First-principles data

Formula  Case  Functional  Remark  Result
polar orthorhombic (Pca21) Hf₀.₅Zr₀.₅O₂ with Al on 6.25% of the cation sites and P on 6.25% of the cation sites  fully relaxed Hf₁₄Zr₁₄Al₂P₂O₆₄ supercell, one special quasi-random structure  HSE06 on r²SCAN+rVV10 geometries  not checked against measurements  computed bandgap (counting any defect levels) 5.4 eV
polar orthorhombic (Pca21) HfO₂ with Ba on 6.25% of the cation sites and Ta on 12.5% of the cation sites  fully relaxed, one Hf₂₆Ta₄Ba₂O₆₄ SQS, lowest unconstrained polarization switching pathway found for 32 f.u.  HSE06 on r²SCAN+rVV10 geometries  -  computed bandgap (at the transition state) 5.0 eV
polar Pca2₁ phase of HfO₂ with 6.25 cat.% Sc and compensating vacancies on 1.56% of O sites  +2% biaxial strain relative to the polar phase's (001) plane, lowest-energy orientation for this phase, one Hf₃₀Sc₂O₆₃ SQS cell  HSE06 on r²SCAN+rVV10 geometries  not checked against measurements  computed bandgap (counting any defect levels) 5.1 eV
halite-type Zn₀.₆₇Mg₀.₃₃O with calcium replacing 8.33% of the host cations  fully relaxed Zn₂₈Mg₁₆Ca₄O₄₈ supercell, one special quasi-random structure  HSE06 on r²SCAN+rVV10 geometries  this method missed its lab check  computed bandgap (counting any defect levels) 3.7 eV